Q: What does PBE give for YInSc5N7 (Cm) (remark: doubtful: it includes the strain energy of another functional's geometry)?
A: The Y₂Sc₅N₇–In₂Sc₅N₇ mixing energy (C2/m endmembers as reference) is 2.077 meV/atom.